formula & symmetry & method & result \\
\hline
AlInO$_3$ & Pm$\bar{3}$m, cubic & r²SCAN & density of states within about 0.2 eV of the Fermi level 0.162 states/eV per atom; shear modulus (Hill average) 102.4 GPa; Young's modulus (Hill average) 263.5 GPa; elastic constant C11 323.0 GPa; elastic constant C12 147.3 GPa; elastic constant C44 113.4 GPa \\
Cd$_3$MgSe$_2$Te$_2$ & P3m1, trigonal & LDA & electron effective mass 0.08 electron masses \\